Compound & Space group & Functional & Mean electron effective mass [m_e] \\
\hline
BaSiP2 & C2/c, #15 & r2SCAN, without spin-orbit coupling, over all directions & 0.41 \\